Simulation summary

* BaIn$_2$Al$_2$ in No. 44: PBE+D3 density of states within about 0.2 eV of the Fermi level 0.267 states/eV per atom
* InScAl$_2$S$_6$ in No. 8: LDA computed smallest direct gap 1.362 eV
* PtOTe in No. 156: PBE+rVV10L energy of formation -0.3 eV per atom
* InGaSSe in No. 187, +2% biaxial strain in (0001), no Poisson relaxation: PBE+D3(BJ) mean distance to the nearest neighbour 2.531 Å, shortest distance from In to its first shell of neighbours 2.629 Å, longest distance from In to its first shell of neighbours 2.789 Å